CoGe(001) (Pnma, no. 62), 12.1 Å thick film; HSE06; density of states N(E) averaged over approximately EF ± 0.2 eV 0.361 states/eV per atom
AuCu2Sn4, (0001) film, about 9 Å thick (on the ordered crystal's own axes), with In for the outermost Sn; LDA+SOC; density of states N(E) averaged over approximately EF ± 0.2 eV 0.481 states/eV per atom
WTaN (P3m1, no. 156); PBEsol; volume 12.7 Å³ per atom
Ga5InTe4S2 (Cm, no. 8), isolated sheet, 3 layers thick; BEEF-vdW; conduction-band effective mass 0.32 m_0
Nb3Ti2N5(001) (C2/m, no. 12), 9.7 Å thick film; PBEsol; work function 3.30 eV
Zr2Hf2C3(001) (P-1, no. 2), 11.2 Å thick film; MACE-MPA-0 (machine-learned potential); surface energy σ 1.79 J/m²
Ir5Mo4V (P4/mmm, no. 123); PET-OMAD-S (machine-learned potential) (remark: without LO-TO splitting); highest Γ-point phonon frequency 283 cm-1
WSi2C3, (010) slab, ~14 Å thick, indexed on the ordered crystal's axes, outermost C replaced by Sn; HISS; density of states N(E) averaged over approximately EF ± 0.2 eV 0.202 states/eV per atom
Ta2AlScO8 (P2/m, no. 10); evGW0@r2SCAN; calculated widest band gap in the vicinity of the Fermi level 4.291 eV; calculated E_gap (HOMO-LUMO) 4.291 eV
CoTa4Si (P4/mcc, no. 124), He_i (q = 0) defect, 24-atom simulation cell; r2SCAN+SOC; density of states N(E) averaged over approximately EF ± 0.4 eV 0.636 states/eV per atom
ZnBaOS (Pca21, no. 29), V_Ba (q = 0) defect, 32-atom simulation cell, with respect to the elemental phases; r2SCAN+D4 (remark: doubtful: it includes the strain energy of another functional's geometry); E_f 7.67 eV
ordered Mg0.5Hg0.25Zn0.25S(11-20) (P3m1, no. 156), 4.0 Å thick film; HSE06; calculated Eg 3.57 eV
Nb6InS8 (P3), neutral S vacancy (site 2 of 4), 30-atom cell, from the pure elements; PET-OMAD-S (machine-learned potential); E_f 3.46 eV
SnNiNb (P63/mmc, no. 194), Zn_Sn defect, site fraction 1/12; r2SCAN; density of states N(E) averaged over approximately EF ± 0.4 eV 0.743 states/eV per atom
Pt2WGe3 (Pmc21, no. 26), Ge_i (q = 0) defect, 24-atom simulation cell, with respect to the elemental phases; HSE06 (remark: doubtful: it includes the strain energy of another functional's geometry); E_f 5.03 eV
Sc6Ir5Pt (Cmmm), neutral Ir vacancy (site 2 of 3), 36-atom cell, from the pure elements; HSE06 (remark: doubtful: it includes the strain energy of another functional's geometry); E_f 2.32 eV
Sc6AgTe2 (P-62m); rMS-RPBEl; calculated Eg 0.00 eV
CoMnGe(010) (Pnma, no. 62), 7.4 Å thick film; PET-OMat-S (machine-learned potential); surface energy σ 1.84 J/m²
Ni7PdFe4(001) (P-1, no. 2), 18.4 Å thick film; EAM (force field); surface energy σ 1.55 J/m²
PtKCsTe2 (Imm2, no. 44); PET-OMat-S (machine-learned potential); compression modulus 21 GPa
ordered Al0.5Ga0.5SiO3 (P31m, no. 157); RPA@r2SCAN; formation enthalpy -2.70 eV/atom
IrNbTa2 (P42/mmc, no. 131), V_Ir (q = 0) defect, 32-atom simulation cell, with respect to the elemental phases; HSE06 (remark: doubtful: it includes the strain energy of another functional's geometry); E_f 6.55 eV
Ta2O5 (Cmmm, no. 65), Se_O defect (site 3 of 3), 3.33% Se doping; r2SCAN; calculated widest band gap in the vicinity of the Fermi level 1.856 eV; calculated E_gap (HOMO-LUMO) 1.856 eV; vs experiment: undoped Ta2O5 (phase not stated): band gap 3.9 eV
MnAuCs2Br6(100) (I4/mmm, no. 139), 11.6 Å thick film; PBEsol; conduction band minimum below the vacuum level 5.14 eV